1. SrPdIn [Pnma]: r²SCAN rms vibrational amplitude of Sr in the a direction at 298 K 0.108 Å, root-mean-square displacement of strontium atoms along b at 298 K 0.111 Å, root mean square atomic displacement (Sr, ∥ c, 298 K) 0.105 Å, rms vibrational amplitude of Pd in the a direction at 298 K 0.111 Å, root-mean-square displacement of palladium atoms along b at 298 K 0.110 Å, root mean square atomic displacement (Pd, ∥ c, 298 K) 0.115 Å